Crystal; Space group; Theory; Remark; Energy of mixing from Po and Se in the Pm-3m structure [meV/atom]
Po3 Se1; Im-3m, cubic; WC; doubtful; 23.41
Po1 Se3; Im-3m, cubic; WC; doubtful; 2.666